At the revTPSS level, a neutral O interstitial in Cd3S2Te (P3m1) (under -3% of biaxial strain in the (0001) plane (on the ordered crystal's own axes), 24-atom cell, from the pure elements) (remark: doubtful: it includes the strain energy of another functional's geometry) shows a defect formation energy of 1.15 eV.

According to r2SCAN, a (100)-oriented film of FeCo2Ni2 (about 11 Å thick (on the ordered crystal's own axes)) has a net moment of 1.59 μB per atom.

According to HSE06@PBE, ordered CdSe0.5Te0.5 (R3m) has a calculated widest gap near the Fermi level of 0.841 eV and a calculated gap between filled and empty levels of 0.841 eV.

At the LDA level, zinc-blende ScN shows a highest zone-centre vibration of the computed cell of 622.7 cm⁻¹.

According to PBE, the TiNbO4(100) surface (I-4m2) (7.8 Å film) has a surface energy of 0.55 J/m².

According to PBE, Fe2CoNi (P4/mmm) has a net moment of 1.95 μB per atom.

According to PBE+D3(BJ), the point defect S_Se (site 1 of 3) in ordered BiTe0.5Se0.5 (P3m1) (1 in 9) has a lattice constant a of 4.314 Å, a lattice constant c of 23.07 Å, a mean distance from the doped site to its 3 nearest neighbours of 2.811 Å and a change in volume per atom of -0.497 %.

According to LDA, the RuRh(100) surface (C2) (5.7 Å film) has a density of states within about 0.2 eV of the Fermi level of 1.325 states/eV per atom.

At the r2SCAN level, Se substituting for S (next to 3 Cd and 1 Mn) in Cd2MnS3 (P3m1) (1 in 12) (remark: not the ground state; doubtful: it includes the strain energy of another functional's geometry) shows a substitution energy of 0.27 eV.

According to PBEsol, Al6As5P (Cm) (remark: doubtful) has a mean electron mass of 0.31 electron masses.

According to PBEsol, the (110) surface of B2 CoFe (Pm-3m) (11.9 Å film) has a mean distance to the nearest neighbour of 2.394 Å, a distance between the film's outermost nuclei of 9.967 Å and a shortest distance between two atoms of 2.328 Å.

According to r2SCANh, the point defect In_Ga (site 2 of 5) in Ga5AlAs6 (P3m1) (1 in 15) has a calculated widest gap near the Fermi level of 1.387 eV and a calculated gap between filled and empty levels of 1.387 eV.

According to r2SCAN, the point defect Va_S× in ordered RbLiSe0.5S0.5 (P21/m) (24-atom cell) has a mean outward shift of the defect site's first shell of neighbours of 0.087 Å and a largest shift of a host atom of 0.092 Å.

At the PBE level, the alpha-NaS(10-10) surface (17.7 Å film) shows an ionization potential of 3.77 eV.

At the r2SCAN level, ordered MgSn0.5Ge0.5O3 (R3) shows a calculated widest gap near the Fermi level of 3.890 eV and a calculated gap between filled and empty levels of 3.890 eV.

According to PBEsol, ZrS (P63/mmc) has a density of states within about 0.2 eV of the Fermi level of 0.391 states/eV per atom and a mean Fermi velocity of 3.831 10⁵ m/s.